| crystal | symmetry | functional | DOS at the Fermi level [per eV per atom] |
|---|---|---|---|
| Ni5Cu6Zn | Cmmm | DFT (r2SCAN) | 0.37 |